First-principles data

monoclinic Cu5Pt2Pd5 (No. 12)
functional: r2SCAN meta-GGA
volume-specific absorption cross-section σ_abs/V of a small sphere in H₂O (400–700 nm): 17 μm²/μm³
volume-specific absorption cross-section σ_abs/V of a small sphere in H₂O (700–1350 nm): 3.7 μm²/μm³

orthorhombic AgPtLa2Ge4 (No. 38)
functional: r2SCAN meta-GGA
average QTAIM charge of La: 1.57 e
average QTAIM charge of Pt: -1.23 e
average QTAIM charge of Ag: -0.54 e
average QTAIM charge of Ge: -0.34 e

orthorhombic C7H8OS2 (No. 29)
functional: r2SCAN+rVV10
average QTAIM charge of C: -0.05 e
average QTAIM charge of H: 0.07 e
average QTAIM charge of O: -1.31 e
average QTAIM charge of S: 0.56 e

monoclinic Cu2SiSe3 (No. 9)
functional: r2SCAN meta-GGA
Vzz at the Si nucleus: -2.81 ×10²¹ V/m²
η of the EFG at Si: 0.74

Ba2MgRhO6 (Fm-3m)
functional: r2SCAN meta-GGA
largest local spin moment inside an integration sphere: 1.18 μ_B

tetragonal Ga4Sm9 (No. 87)
functional: r2SCAN meta-GGA
average atomic basin volume of samarium from Bader analysis: 25.2 Å3
average atomic basin volume of gallium from Bader analysis: 33.1 Å3

tetragonal Sn9La2Sr (No. 123)
functional: r2SCAN meta-GGA
occupation n_5d per La atom: 2.4
DOS-weighted average of E − EF over occupied La 5d states: -2.93 eV
occupation n_4f per La atom: 0.2
DOS-weighted average of E − EF over occupied La 4f states: -1.24 eV
occupation n_5s per Sn atom: 1.6
DOS-weighted average of E − EF over occupied Sn 5s states: -7.03 eV

monoclinic Eu2CaSbO6 (No. 14)
functional: r2SCAN meta-GGA
elastic constant C44: 76.0 GPa
elastic constant C55: 65.5 GPa
elastic constant C66: 71.2 GPa
elastic constant C15: 1.7 GPa
elastic constant C25: 13.2 GPa
elastic constant C35: -16.4 GPa

LiBaPt2Sn2 (P-3m1)
functional: r2SCAN meta-GGA
width of the hyperbolic frequency range: 0.59 eV
average interband contribution to Im(ε) in the 800–2500 nm range: 14

LaZn3 (Pmmn)
functional: r2SCAN meta-GGA
average atomic basin volume of lanthanum from Bader analysis: 24.9 Å3
average atomic basin volume of zinc from Bader analysis: 19.4 Å3

rhombohedral Pd3Mg2P (No. 166)
functional: r2SCAN meta-GGA
L* (CIELAB colour): 80
a* coordinate in CIELAB color space: 1
CIELAB b*: 6
metric chroma C*ab: 7

tetragonal BiPd6Ce (No. 123)
functional: r2SCAN meta-GGA
real part ε1 of the complex permittivity for 633 nm light: 6.7
imaginary permittivity ε″ at 633 nm: 20

orthorhombic Al2PtY (No. 63)
functional: r2SCAN meta-GGA
occupation n_4d per Y atom: 2.1
DOS-weighted average of E − EF over occupied Y 4d states: -2.41 eV
occupation n_5d per Pt atom: 9.0
DOS-weighted average of E − EF over occupied Pt 5d states: -4.12 eV
occupation n_3p per Al atom: 2.3
DOS-weighted average of E − EF over occupied Al 3p states: -3.05 eV

tetragonal Ir3RhLa2Si4 (No. 115)
functional: r2SCAN meta-GGA
occupation n_5d per La atom: 2.3
DOS-weighted average of E − EF over occupied La 5d states: -3.16 eV
occupation n_4f per La atom: 0.2
DOS-weighted average of E − EF over occupied La 4f states: -2.39 eV
occupation n_4d per Rh atom: 8.3
DOS-weighted average of E − EF over occupied Rh 4d states: -3.51 eV

orthorhombic IrSr2RbO5 (No. 71)
functional: r2SCAN shifted to the HSE06 gap
refractive index extrapolated to infinite wavelength: 2.86
electronic part of the relative permittivity (εel): 8.20
Δn (long-wavelength limit): 1.640
optical anisotropy Δn (589 nm): 2.186
threshold energy for direct absorption of 1 per micrometer: 1.37 eV
calculated E_onset − Eg: 0.01 eV

tetragonal Sn2PdRhBa (No. 119)
functional: r2SCAN meta-GGA
average QTAIM charge of Ba: 1.32 e
average QTAIM charge of Rh: -0.78 e
average QTAIM charge of Pd: -0.71 e
average QTAIM charge of Sn: 0.09 e